{"formula": "Ni2InBi(100) slab", "sg": "Pmn2_1", "case": "6.0 Å thick layer", "xc": "r²SCAN", "remark": "doubtful: it includes the strain energy of another functional's geometry", "surface energy [J/m²]": 0.95}
{"formula": "B1 tantalum carbide(110) slab", "case": "9.5 Å thick layer", "xc": "PBEsol", "remark": "doubtful: it includes the strain energy of another functional's geometry", "surface energy [J/m²]": 3.56, "experimental value": "TaC (phase not stated): mean surface energy 1.29 J/m² (1373 K)"}
{"formula": "Co2NiSi6", "sg": "P-3m1", "case": "(11-20) surface, 3.8 Å film", "xc": "PBEsol", "surface energy [J/m²]": 1.80}
{"formula": "L10 AuCu(110) slab", "case": "6.0 Å thick layer", "xc": "PBEsol", "surface energy [J/m²]": 1.43}
{"formula": "V2MnCoSb2(11-20) slab", "sg": "R3m", "case": "8.3 Å thick layer", "xc": "PBE", "remark": "doubtful", "surface energy [J/m²]": 1.74}
{"formula": "ZrCuSiAs(100) slab", "sg": "P4/nmm", "case": "9.1 Å thick layer", "xc": "optB88-vdW", "remark": "doubtful: it includes the strain energy of another functional's geometry", "surface energy [J/m²]": 1.81}
{"formula": "ThSbTe(100) slab", "sg": "P4/nmm", "case": "4.4 Å thick layer", "xc": "PET-OMat-S (machine-learned potential)", "surface energy [J/m²]": 0.60}
{"formula": "LuGaO3", "sg": "C2/m", "case": "(001) surface, 17.9 Å film", "xc": "r²SCAN", "surface energy [J/m²]": 1.79}
{"formula": "YCu2Ge2(100) slab", "sg": "I4/mmm", "case": "4.0 Å thick layer", "xc": "PET-OMat-S (machine-learned potential)", "surface energy [J/m²]": 1.23}
{"formula": "bcc lithium(110) slab", "case": "4.9 Å thick layer", "xc": "PBE", "surface energy [J/m²]": 0.49}
{"formula": "ordered In0.75Al0.25P(11-20) slab", "sg": "P3m1", "case": "6.1 Å thick layer", "xc": "PET-MAD-S 1.6 (machine-learned potential)", "surface energy [J/m²]": 0.74}
{"formula": "ordered Sn0.5Ge0.5O2(100) slab", "sg": "Cmmm", "case": "12.9 Å thick layer", "xc": "PBE+D3", "remark": "doubtful: it includes the strain energy of another functional's geometry", "surface energy [J/m²]": 1.22}
{"formula": "CaN2 (calcium diazenide)", "sg": "I4/mmm", "case": "(100) slab, 7.1 Å thick layer", "xc": "PBE+D4", "remark": "doubtful: it includes the strain energy of another functional's geometry", "surface energy [J/m²]": 0.74}
{"formula": "ordered Sn0.5Ge0.5Se(110) slab", "sg": "Cmc2_1", "case": "4.2 Å thick layer", "xc": "LDA", "surface energy [J/m²]": 0.34}
{"formula": "CoPt2Ni(110) slab", "sg": "Pmmm", "case": "6.4 Å thick layer", "xc": "PBE", "remark": "doubtful: it includes the strain energy of another functional's geometry", "surface energy [J/m²]": 1.64}
{"formula": "SrZn2Si2(010) slab", "sg": "Imm2", "case": "8.9 Å thick layer", "xc": "MACE-MPA-0 (machine-learned potential)", "surface energy [J/m²]": 0.62}
{"formula": "MgScAlO4(11-20) slab", "sg": "R3m", "case": "6.5 Å thick layer", "xc": "MACE-MPA-0+D3(BJ) (machine-learned potential)", "surface energy [J/m²]": 1.49}
{"formula": "As2Sb2S3Te3(010) slab", "sg": "C2/m", "case": "4.0 Å thick layer", "xc": "r²SCAN", "remark": "doubtful: it includes the strain energy of another functional's geometry", "surface energy [J/m²]": 0.04}
{"formula": "monoclinic dicopper tin trisulfide(010) slab", "case": "11.4 Å thick layer", "xc": "PET-MAD-S 1.6 (machine-learned potential)", "surface energy [J/m²]": 0.51}
{"formula": "WFe2Al(110) slab", "sg": "Fm-3m", "case": "8.3 Å thick layer", "xc": "vdW-DF", "remark": "not the ground state; doubtful: it includes the strain energy of another functional's geometry", "surface energy [J/m²]": 2.31}
{"formula": "L10 CoNi(110) slab", "case": "10.3 Å thick layer", "xc": "PBEsol", "surface energy [J/m²]": 2.78}
{"formula": "PbSnO2(11-20) slab", "sg": "R3m", "case": "5.7 Å thick layer", "xc": "PBEsol", "remark": "doubtful: it includes the strain energy of another functional's geometry", "surface energy [J/m²]": 0.18}
{"formula": "Zr2AlC MAX phase(11-20) slab", "sg": "P6_3/mmc", "case": "6.6 Å thick layer", "xc": "PBE", "remark": "doubtful: it includes the strain energy of another functional's geometry", "surface energy [J/m²]": 2.05}
{"formula": "Bi2Se(10-10) slab", "sg": "P-3m1", "case": "10.8 Å thick layer", "xc": "PET-MAD-S 1.6 (machine-learned potential)", "surface energy [J/m²]": 0.44}